{"formula": "a-GaZnO (Ga:Zn = 5:1)", "case": "H atom (of a hydroxyl; nearest O at 0.982 and 1.88 Å; its O has Ga at 1.90 Å (which has 4 O), Ga at 2.04 Å (5 O)) at interstitial H (charge +1; as a hydroxyl; nearest metals Ga at 2.3 Å, Ga at 2.4 Å, Ga at 2.6 Å, Zn at 2.6 Å and Ga at 3.1 Å)", "xc": "HSE06 on r2SCAN geometries", "remark": "such values missed their lab check, which had only other elements; a learned potential made the glass", "C_Q (e²qQ/h) of ²H [MHz]": 0.242, "EFG asymmetry parameter η": 0.10}